Calculated properties

Y(C5H5)3 in the solid state, molecules joined by long bonds, space group P21/c, 8 formula units per primitive cell, hypothetical packing copied from the Ho analogue
functional: rev-vdW-DF2
mass density: 1.670 g/cc
lattice parameter along the unique axis: 14.078 Å

Zn_4/ML-WSe2 (ML = monolayer), non-reacted adsorption configuration
functional: rev-vdW-DF2
remark: the same calculation in r2SCAN+rVV10 missed its lab check
energy of the heaped or upright form less the flat-lying form: -0.11 eV

bare monoclinic HfO2(-111), surface Hf atom (bonded to 6 O, and to F of the adsorbate; 0.8 Å below the adsorbate-free surface's top heavy atom) beside the adsorbed product of the step MoF6 → MoF5* + F*, coverage 0.76 per nm²
functional: PBEsol ΔSCF on r²SCAN+rVV10 geometries
remark: its lab check passed, but had no case like this; its calibration, in a metal, may not carry over; the product may have lower forms; less sure for a transition metal in a compound
Hf 4f7/2 core-level binding energy (CLBE, from the surface's pre-adsorption vacuum level, aligned to one measured peak): 21.39 eV

the gas-phase dissociative electron attachment e⁻ + SiCl2(SMe2) → SiCl(SMe2)⁻ + Cl
functional: B2GP-PLYP-D3(BJ)//ωB97X-D3(BJ)
remark: not checked against measurements; a ground state's spin is unsure
thermochemical threshold Eth(0 K): 3.60 eV

gas-phase dissociative electron attachment e⁻ + SiH2Me2 → SiH2Me + CH3⁻
functional: r²SCAN-D4//ωB97X-D3(BJ)
remark: not checked against measurements
thermochemical threshold Eth(0 K): 3.65 eV

4H-carborundum, missing C atom (VC), quasi-cubic (k) C site, total magnetic moment 1 μB for q = +1 and 0 μB for q = 0, metastable configuration for q = 0
functional: HSE
remark: such energies were too low in their lab check
photon energy of vertical emission on electron capture at charge +1, if radiative: 0.73 eV
E_opt (vertical), electron photoionization to the conduction band from charge 0: 2.10 eV
classical (Franck-Condon) emission energy for radiative hole capture at charge 0: 1.04 eV
E_abs for hole photoemission to the valence band from q = +1 (vertical): 2.41 eV

reaction Al(iPr-amd)Cl* → Al(iPr-amd)* + Cl* on Al-terminated θ-CuAl2(001), iPr-amd: N,N'-diisopropylacetamidinate
functional: harmonic transition-state theory on r²SCAN+rVV10//rev-vdW-DF2
remark: the same calculation in rev-vdW-DF2 missed its lab check on barriers
log10 of the forward rate constant in s⁻¹ at 200 °C: 9.4
log10 of the forward rate constant in s⁻¹ at 300 °C: 10.6
log10 of the forward rate constant in s⁻¹ at 400 °C: 11.3
log10 of the backward rate constant in site⁻¹ s⁻¹ at 300 °C and unit coverages: 12.3

fluorinated m-ZrO2(001), with 7.5 bridging F per nm², after adsorbing 0.9 HF per nm², 1.07 nm² surface cell
functional: r²SCAN+rVV10
remark: from a provisional projection
mean F-Zr ICOHP for added F bonded to 1 Zr: -6.38 eV
average F–Zr ICOBI of added F atoms coordinated to 1 Zr: 0.80